Calculated properties

| crystal | symmetry | system | method | remark | result |
|---|---|---|---|---|---|
| TaTi3C4 | #65 | neutral interstitial C, 32-atom supercell | DFT (PBEsol) | - | density of states within about 0.4 eV of the Fermi level 0.252 states/eV per atom |
| Mg16C16GeN31 | #160 | - | HSE06 hybrid DFT | - | theoretical widest gap near the Fermi level 2.128 eV; theoretical gap between filled and empty levels 0.575 eV; largest spin moment on one atom 0.313 μB |
| MoCoGa | F-43m | (110) surface, 9.8 Å film | WC | - | work function 4.50 eV |
| ZrNb2C2 | Immm | (100) surface, 6.4 Å film | HSE06 hybrid DFT | doubtful: it includes the strain energy of another functional's geometry | surface energy 3.34 J/m² |